Crystal  Symmetry  Theory  Result
Ta2H3  Fdd2  r2SCAN  net magnetization 0.0 μB/atom
TaFeTe3  P21/m  Boltzmann equation in r²SCAN+rVV10  Wigner coherence term as a fraction of the total lattice thermal conductivity at 300 K (r2SCAN, Boltzmann transport) 1.09 %; r2SCAN+vdW average phonon linewidth-to-frequency ratio at 300 K 1.1 %